{"formula": "BaPd2Al", "sg": "Pmmn", "case": "(100) surface, 4.3 Å film", "xc": "SevenNet-l3i5 (machine-learned potential)", "specific surface energy [J m-2]": 0.7}
{"formula": "CuIn5Ni6", "sg": "P-6m2, no. 187", "case": "Cd replacing In (Cd_{In}) (site 2 of 4), site fraction 1/15", "xc": "DFT (LDA)", "D(E) averaged from about 0.4 eV below to about 0.4 eV above EF [states/eV per atom]": 0.610}
{"formula": "Hf3Se8Sn", "sg": "P2/m, no. 10", "xc": "r2SCAN+D3(BJ)", "remark": "doubtful: the gap is so narrow that the bands may be crossed or inverted", "calculated bandgap energy [eV]": 0.1}
{"formula": "Cu3Au-type Pt3Sn(311) surface", "case": "film thickness 3.6 Å", "xc": "DFT (LDA)", "D(E) averaged from about 0.2 eV below to about 0.2 eV above EF [states/eV per atom]": 0.946}
{"formula": "AlLa4SbSe2", "sg": "P2/m, no. 10", "xc": "vdW-DF2", "D(E) averaged from about 0.4 eV below to about 0.4 eV above EF [states/eV per atom]": 0.631}
{"formula": "RhSn2", "sg": "I4/mcm, no. 140", "xc": "optPBE-vdW", "D(E) averaged from about 0.4 eV below to about 0.4 eV above EF [states/eV per atom]": 0.395}
{"formula": "Ba2InPt2(010) surface", "sg": "C2/c, no. 15", "case": "film thickness 9.3 Å", "xc": "r2SCAN+SOC", "remark": "doubtful: it includes the strain energy of another functional's geometry", "specific surface energy [J m-2]": 0.8}
{"formula": "tin dioxide", "sg": "P-3m1, no. 164", "case": "atomically thin sheet, 3L", "xc": "optB88-vdW", "conduction-band effective mass [m_0]": 0.28}
{"formula": "1T-platinum diselenide", "case": "Ag replacing Pt (Ag_{Pt}), site fraction 1/9", "xc": "v2-sregTM", "D(E) averaged from about 0.4 eV below to about 0.4 eV above EF [states/eV per atom]": 0.269}
{"formula": "palladium sulfide(101) surface", "sg": "P4_2/mmc, no. 131", "case": "film thickness 6.0 Å", "xc": "DFT (LDA)", "remark": "doubtful: it includes the strain energy of another functional's geometry", "specific surface energy [J m-2]": 0.8}
{"formula": "CIrV2(11-20) surface", "sg": "R3m, no. 160", "case": "film thickness 8.5 Å", "xc": "r2SCAN+D3(BJ)-ATM+SOC", "vacuum work function [eV]": 4.2}
{"formula": "InMg2Ni3(10-10) surface", "sg": "P6_3/mmc, no. 194", "case": "film thickness 8.8 Å", "xc": "DFT-HSE06", "vacuum work function [eV]": 3.8}
{"formula": "Al3Ge2Mn3Si", "sg": "Fmm2, no. 42", "xc": "DFT-PBEsol", "arithmetic mean of the Voigt and Reuss shear moduli [GPa]": 128.8, "Young's modulus E in the Hill approximation [GPa]": 308.4, "maximum phonon frequency at Γ (simulation cell) [cm⁻¹]": 459.1, "MnAlSi–MnAlGe mixing energy (I4mm endmembers as reference) [meV atom⁻¹]": 6.929, "VRH Poisson's ratio": 0.197, "polycrystalline P-wave velocity [km s⁻¹]": 7.420}
{"formula": "Nb4Mn4Ru4Al3Ga", "sg": "P-43m", "xc": "DFT-PBEsol", "net magnetization [μB per atom]": 0.2}
{"formula": "Y3NiGa3Sn2", "sg": "P-62m", "xc": "DFT-HSE06", "calculated bandgap energy [eV]": 0.0}
{"formula": "AsFrLi2(010) surface", "sg": "Pmmn, no. 59", "case": "film thickness 7.0 Å", "xc": "DFT-PBEsol", "electron affinity [eV]": 2.1}